Computed values

1. rhombohedral Ir1 Ni2 Pd1 [R-3m]: DFT-r2SCAN resistivity times mean free path along worst axis 13.0 ×10⁻¹⁶ Ω m²
2. CuGa5Te8 [C2]: r2SCAN+rVV10 shifted to the HSE06 gap theoretical onset above band gap 0.71 eV, onset of direct absorption at 10 per μm 2.11 eV, direct absorption at 589 nm 9.5 per μm, efficiency of an ideal solar cell 0.5 μm thick by direct absorption 17.4 %